Simulation summary

BaAgBiTe3 (space group P21/m); PBEsol; frequency of the lowest Γ-point optical mode (negative values denote imaginary frequencies) 23.80 1/cm
F₈Ge₂Sn (space group C2/m); rVV10 (remark: without LO-TO splitting); highest Γ-point phonon frequency 518 1/cm
Al₃Cu₂ (space group P3̄m1), calcium substitutional on copper (CaCu), site fraction 1/12; r2SCAN; average of the 11 shortest interatomic distances from the doping site 3.166 Å; lattice volume change on a per-atom basis 5.285 %
CaSc₂Se₄Y (space group P2/m), neutral selenium monovacancy (VSe) (next to 1 Ca, 3 Sc and 2 Y), 32-atom cell, chemical potentials of the pure elements; r2SCAN+SOC (remark: doubtful: it includes the strain energy of another functional's geometry); E_f 4.33 eV